DFT results

tetragonal ordered Ta2W0.5Mo0.5 (P4/mmm, no. 123)
functional: r2SCAN meta-GGA
states at Fermi level with spin-orbit coupling: 0.90 per eV per atom

tetragonal ordered In0.5Al0.5F2 (I4/mcm, no. 140)
functional: r²SCAN + SOC
r2SCAN gap with the coupling: 3.30 eV